Relaxed structures from a DFT study of CH3CHOH adsorbed on Mo(110) precovered with 3.6 PF3 per nm²

They can include metastable forms and reference structures, such as a clean host or a free molecule. Learned potentials proposed many of the starting structures, and made any amorphous part.

A slab (C2F12H5Mo64OP4), relaxed in rev-vdW-DF2 with the first 32 atoms held:
88
Lattice="10.9074 0 0 -3.6358 10.2836 0 0 0 25" pbc="T T F"
Mo 0 0 6
Mo 2.727 0 6
Mo 5.454 0 6
Mo 8.181 0 6
Mo -0.909 2.571 6
Mo 1.818 2.571 6
Mo 4.545 2.571 6
Mo 7.272 2.571 6
Mo -1.818 5.142 6
Mo 0.909 5.142 6
Mo 3.636 5.142 6
Mo 6.363 5.142 6
Mo -2.727 7.713 6
Mo 0 7.713 6
Mo 2.727 7.713 6
Mo 5.454 7.713 6
Mo 0.909 1.285 8.226
Mo 3.636 1.285 8.226
Mo 6.363 1.285 8.226
Mo 9.089 1.285 8.226
Mo 0 3.856 8.226
Mo 2.727 3.856 8.226
Mo 5.454 3.856 8.226
Mo 8.181 3.856 8.226
Mo -0.909 6.427 8.226
Mo 1.818 6.427 8.226
Mo 4.545 6.427 8.226
Mo 7.272 6.427 8.226
Mo -1.818 8.998 8.226
Mo 0.909 8.998 8.226
Mo 3.636 8.998 8.226
Mo 6.363 8.998 8.226
Mo 4.528 2.564 10.437
Mo 0.912 5.141 10.403
Mo 6.374 5.145 10.442
Mo -0.014 7.697 10.45
Mo 2.74 7.738 10.449
Mo 5.459 0.019 10.464
Mo 1.815 2.576 10.478
Mo 7.266 2.572 10.48
Mo 9.986 2.557 10.458
Mo 3.635 5.141 10.484
Mo 9.083 5.131 10.475
Mo 5.462 7.712 10.484
Mo 8.17 7.726 10.483
Mo -3.628 10.279 10.49
Mo -0.893 10.28 10.463
Mo 4.557 10.276 10.473
Mo 0.933 1.266 12.596
Mo 3.626 1.33 12.623
Mo 6.381 1.289 12.591
Mo 9.088 1.286 12.614
Mo 2.725 3.852 12.621
Mo 5.476 3.879 12.649
Mo 8.18 3.907 12.638
Mo -0.873 6.404 12.583
Mo 4.51 6.423 12.61
Mo 7.3 6.443 12.626
Mo 3.623 8.967 12.599
Mo -0.042 3.809 12.668
Mo 1.807 6.392 12.653
Mo 6.36 8.942 12.727
Mo -1.8 8.99 12.668
Mo 0.946 9.029 12.673
C 7.335 8.02 14.546
H 5.65 9.51 14.581
P -0.419 2.828 14.731
O -2.243 8.608 14.809
P 0.919 10 14.778
H 7.368 6.954 14.882
F 3.642 1.087 15.031
F 9.214 1.752 14.991
P 5.632 4.279 14.951
P 1.625 6.264 14.992
H -1.664 8.011 15.33
C 6.266 8.802 15.265
F 0.642 1.777 15.389
F 5.842 0.314 15.527
F 5.135 5.69 15.573
F 7.052 4.316 15.702
F 0.203 6.458 15.726
H 5.513 8.156 15.733
F 2.021 4.936 15.784
F 2.439 7.256 15.937
F 4.901 3.376 16.028
H 6.703 9.503 15.991
F -0.7 3.596 16.096
F 0.307 9.282 16.072

A slab (C2F12H5Mo64OP4), relaxed in rev-vdW-DF2 with the first 32 atoms held:
88
Lattice="10.9074 0 0 -3.6358 10.2836 0 0 0 25" pbc="T T F"
Mo 0 0 6
Mo 2.727 0 6
Mo 5.454 0 6
Mo 8.181 0 6
Mo -0.909 2.571 6
Mo 1.818 2.571 6
Mo 4.545 2.571 6
Mo 7.272 2.571 6
Mo -1.818 5.142 6
Mo 0.909 5.142 6
Mo 3.636 5.142 6
Mo 6.363 5.142 6
Mo -2.727 7.713 6
Mo 0 7.713 6
Mo 2.727 7.713 6
Mo 5.454 7.713 6
Mo 0.909 1.285 8.226
Mo 3.636 1.285 8.226
Mo 6.363 1.285 8.226
Mo 9.089 1.285 8.226
Mo 0 3.856 8.226
Mo 2.727 3.856 8.226
Mo 5.454 3.856 8.226
Mo 8.181 3.856 8.226
Mo -0.909 6.427 8.226
Mo 1.818 6.427 8.226
Mo 4.545 6.427 8.226
Mo 7.272 6.427 8.226
Mo -1.818 8.998 8.226
Mo 0.909 8.998 8.226
Mo 3.636 8.998 8.226
Mo 6.363 8.998 8.226
Mo 4.527 2.564 10.438
Mo 0.912 5.141 10.403
Mo 6.374 5.146 10.443
Mo -0.014 7.697 10.449
Mo 2.74 7.738 10.448
Mo 5.459 0.019 10.463
Mo 1.815 2.576 10.479
Mo 7.265 2.573 10.479
Mo 9.986 2.557 10.459
Mo 3.634 5.14 10.484
Mo 9.083 5.131 10.476
Mo 5.463 7.712 10.483
Mo 8.17 7.726 10.483
Mo -3.628 10.279 10.491
Mo -0.894 10.281 10.464
Mo 4.557 10.276 10.472
Mo 0.935 1.264 12.6
Mo 3.627 1.33 12.624
Mo 6.38 1.29 12.59
Mo 9.085 1.287 12.612
Mo 2.726 3.853 12.622
Mo 8.18 3.908 12.64
Mo -0.874 6.406 12.583
Mo 4.51 6.422 12.608
Mo 7.298 6.445 12.626
Mo 3.623 8.968 12.599
Mo -0.042 3.813 12.665
Mo 5.475 3.881 12.651
Mo 1.807 6.394 12.652
Mo 6.359 8.943 12.726
Mo -1.798 8.989 12.667
Mo 0.946 9.028 12.672
C 7.332 8.025 14.547
H 5.646 9.513 14.578
P -0.399 2.811 14.72
O -2.251 8.622 14.809
P 0.92 9.989 14.78
H 7.371 6.96 14.885
F 3.649 1.076 15.04
F 9.222 1.757 14.995
P 5.685 4.25 14.954
P 1.676 6.247 14.995
F 0.661 1.716 15.323
H -1.671 8.037 15.342
C 6.257 8.801 15.263
F 5.843 0.29 15.538
F 5.22 5.655 15.609
F 7.125 4.258 15.671
H 5.501 8.151 15.722
F 2.107 4.918 15.766
F 0.271 6.42 15.759
F 2.501 7.243 15.928
F 4.971 3.337 16.035
H 6.686 9.499 15.996
F -0.616 3.551 16.111
F 0.303 9.26 16.067

A slab (C2F12H5Mo64OP4), relaxed in rev-vdW-DF2 with the first 32 atoms held:
88
Lattice="10.9074 0 0 -3.6358 10.2836 0 0 0 25" pbc="T T F"
Mo 0 0 6
Mo 2.727 0 6
Mo 5.454 0 6
Mo 8.181 0 6
Mo -0.909 2.571 6
Mo 1.818 2.571 6
Mo 4.545 2.571 6
Mo 7.272 2.571 6
Mo -1.818 5.142 6
Mo 0.909 5.142 6
Mo 3.636 5.142 6
Mo 6.363 5.142 6
Mo -2.727 7.713 6
Mo 0 7.713 6
Mo 2.727 7.713 6
Mo 5.454 7.713 6
Mo 0.909 1.285 8.226
Mo 3.636 1.285 8.226
Mo 6.363 1.285 8.226
Mo 9.089 1.285 8.226
Mo 0 3.856 8.226
Mo 2.727 3.856 8.226
Mo 5.454 3.856 8.226
Mo 8.181 3.856 8.226
Mo -0.909 6.427 8.226
Mo 1.818 6.427 8.226
Mo 4.545 6.427 8.226
Mo 7.272 6.427 8.226
Mo -1.818 8.998 8.226
Mo 0.909 8.998 8.226
Mo 3.636 8.998 8.226
Mo 6.363 8.998 8.226
Mo 4.544 2.578 10.41
Mo 9.99 2.552 10.445
Mo 6.369 5.146 10.44
Mo 0.924 5.151 10.449
Mo 2.718 7.696 10.448
Mo -0.918 10.275 10.442
Mo 5.454 0.005 10.495
Mo 8.205 0.007 10.453
Mo 1.823 2.565 10.487
Mo 7.261 2.585 10.48
Mo 3.645 5.136 10.47
Mo 9.087 5.133 10.481
Mo -0.009 7.724 10.47
Mo 5.451 7.717 10.49
Mo 8.163 7.724 10.475
Mo -3.625 10.274 10.487
Mo 0.883 1.297 12.641
Mo 3.644 1.296 12.648
Mo 6.379 1.289 12.623
Mo 9.095 1.292 12.565
Mo 2.742 3.859 12.634
Mo 8.205 3.861 12.635
Mo -0.894 6.421 12.575
Mo 1.843 6.41 12.607
Mo 4.528 6.411 12.618
Mo 7.267 6.455 12.612
Mo -1.797 8.993 12.646
Mo 0.877 8.998 12.62
Mo 3.629 8.957 12.644
Mo 0.057 3.88 12.654
Mo 5.473 3.881 12.653
Mo 6.394 8.965 12.755
C 7.477 8.064 14.538
P 0.258 4.901 14.707
H 5.806 9.557 14.665
P 2.902 1.559 14.845
H 7.481 6.99 14.848
O -2.074 8.592 14.797
P 2.844 9.022 14.828
P 6.169 3.99 14.875
F 1.28 1.308 15.089
F 1.239 8.821 15.142
F 7.785 3.929 15.195
F 1.532 5.832 15.158
F -0.829 6.122 15.196
H -1.505 7.896 15.193
C 6.461 8.859 15.313
F 2.923 2.942 15.645
F 6.633 0.023 15.764
F 5.93 5.268 15.817
H 5.742 8.219 15.839
F 3.302 7.97 15.939
F 5.795 2.909 15.978
H 6.955 9.558 16.004
F 3.332 0.66 16.081
F 0.139 4.164 16.113

A slab (C2F12H5Mo64OP4), relaxed in rev-vdW-DF2 with the first 32 atoms held:
88
Lattice="10.9074 0 0 -3.6358 10.2836 0 0 0 25" pbc="T T F"
Mo 0 0 6
Mo 2.727 0 6
Mo 5.454 0 6
Mo 8.181 0 6
Mo -0.909 2.571 6
Mo 1.818 2.571 6
Mo 4.545 2.571 6
Mo 7.272 2.571 6
Mo -1.818 5.142 6
Mo 0.909 5.142 6
Mo 3.636 5.142 6
Mo 6.363 5.142 6
Mo -2.727 7.713 6
Mo 0 7.713 6
Mo 2.727 7.713 6
Mo 5.454 7.713 6
Mo 0.909 1.285 8.226
Mo 3.636 1.285 8.226
Mo 6.363 1.285 8.226
Mo 9.089 1.285 8.226
Mo 0 3.856 8.226
Mo 2.727 3.856 8.226
Mo 5.454 3.856 8.226
Mo 8.181 3.856 8.226
Mo -0.909 6.427 8.226
Mo 1.818 6.427 8.226
Mo 4.545 6.427 8.226
Mo 7.272 6.427 8.226
Mo -1.818 8.998 8.226
Mo 0.909 8.998 8.226
Mo 3.636 8.998 8.226
Mo 6.363 8.998 8.226
Mo 5.459 0.022 10.447
Mo 1.822 2.572 10.423
Mo 7.26 2.557 10.445
Mo -1.81 5.153 10.437
Mo -0.024 7.707 10.439
Mo 2.729 0.012 10.481
Mo -0.904 2.567 10.493
Mo 4.534 2.58 10.479
Mo 0.922 5.135 10.472
Mo 6.365 5.13 10.468
Mo 3.647 5.152 10.454
Mo 2.728 7.712 10.475
Mo 5.463 7.708 10.478
Mo 8.166 7.733 10.485
Mo 4.56 10.274 10.48
Mo 7.266 10.253 10.455
Mo 0.937 1.319 12.641
Mo 3.654 1.308 12.639
Mo 6.371 1.298 12.595
Mo 9.095 1.281 12.599
Mo 5.473 3.839 12.615
Mo -0.002 3.886 12.625
Mo -0.876 6.412 12.568
Mo 1.781 6.441 12.61
Mo 4.523 6.419 12.614
Mo 7.306 6.441 12.627
Mo 0.909 9.036 12.647
Mo 3.625 8.998 12.589
Mo 2.782 3.904 12.674
Mo 8.18 3.88 12.661
Mo 6.364 8.945 12.728
Mo -1.812 8.992 12.69
C 7.308 7.96 14.539
H 5.657 9.468 14.652
P 3.184 4.871 14.752
H 7.367 6.883 14.839
O -2.292 8.579 14.838
P 0.963 1.79 14.944
P 1.431 9.29 14.905
P 8.06 3.955 15.002
F 4.389 6.038 14.964
C 6.191 8.652 15.274
H -1.715 8.008 15.389
F 0.604 3.25 15.518
F 2.1 5.785 15.525
F 5.135 0.443 15.604
H 5.406 7.956 15.585
F 2.813 8.769 15.553
F 2.279 1.576 15.813
F 6.679 4.255 15.753
F 8.912 5.039 15.826
F 8.45 2.7 15.9
F -0.01 1.032 15.957
F 0.488 8.608 16.014
F 3.641 4.076 16.052
H 6.563 9.229 16.129

A slab (C2F12H5Mo64OP4), relaxed in rev-vdW-DF2 with the first 32 atoms held:
88
Lattice="10.9074 0 0 -3.6358 10.2836 0 0 0 25" pbc="T T F"
Mo 0 0 6
Mo 2.727 0 6
Mo 5.454 0 6
Mo 8.181 0 6
Mo -0.909 2.571 6
Mo 1.818 2.571 6
Mo 4.545 2.571 6
Mo 7.272 2.571 6
Mo -1.818 5.142 6
Mo 0.909 5.142 6
Mo 3.636 5.142 6
Mo 6.363 5.142 6
Mo -2.727 7.713 6
Mo 0 7.713 6
Mo 2.727 7.713 6
Mo 5.454 7.713 6
Mo 0.909 1.285 8.226
Mo 3.636 1.285 8.226
Mo 6.363 1.285 8.226
Mo 9.089 1.285 8.226
Mo 0 3.856 8.226
Mo 2.727 3.856 8.226
Mo 5.454 3.856 8.226
Mo 8.181 3.856 8.226
Mo -0.909 6.427 8.226
Mo 1.818 6.427 8.226
Mo 4.545 6.427 8.226
Mo 7.272 6.427 8.226
Mo -1.818 8.998 8.226
Mo 0.909 8.998 8.226
Mo 3.636 8.998 8.226
Mo 6.363 8.998 8.226
Mo 7.278 2.591 10.446
Mo 0.908 5.145 10.411
Mo -2.723 7.697 10.422
Mo 2.741 7.729 10.44
Mo 0.002 0.001 10.477
Mo 2.739 0.015 10.453
Mo 8.173 0.004 10.47
Mo 1.815 2.571 10.479
Mo 4.55 2.555 10.462
Mo 9.992 2.555 10.453
Mo 3.636 5.128 10.486
Mo 6.348 5.144 10.484
Mo -1.811 5.151 10.479
Mo -0.002 7.71 10.492
Mo 5.453 7.714 10.478
Mo 1.806 10.267 10.455
Mo 0.934 1.285 12.619
Mo 3.617 1.281 12.624
Mo 6.349 1.273 12.633
Mo 2.733 3.841 12.591
Mo 8.183 3.845 12.584
Mo -0.949 6.414 12.631
Mo 1.824 6.394 12.644
Mo 7.253 6.397 12.631
Mo 0.925 8.976 12.604
Mo 3.654 8.983 12.619
Mo 6.364 9.025 12.583
Mo 9.098 1.284 12.656
Mo -0.03 3.795 12.671
Mo 5.47 3.853 12.686
Mo 4.595 6.511 12.683
Mo -1.831 8.994 12.655
H 6.968 6.002 14.604
C 5.819 6.052 14.55
P -0.708 3.094 14.792
O 5.492 4.605 14.793
P 5.882 1.186 14.925
F 9.47 1.602 15.016
P 1.702 6.161 14.966
P -1.728 8.984 15.007
H 4.635 4.564 15.272
F 4.377 1.488 15.442
F 9.072 3.857 15.643
F 2.564 5.005 15.723
H 5.876 7.885 15.668
F 0.35 5.871 15.762
C 5.454 6.876 15.777
F -0.321 9.007 15.756
F 2.432 10.13 15.759
H 4.373 6.984 15.916
F 2.182 7.336 15.93
F -2.35 7.785 15.857
F -2.389 10.158 15.857
F 6.597 2.142 15.968
F 0.288 2.884 16.015
H 5.886 6.423 16.686
